| Compound | Space group | Method | Mean atomic volume [Å3/atom] |
|---|---|---|---|
| Ba2Rh2Zn | #166 | DFT (PBEsol) | 31.8 |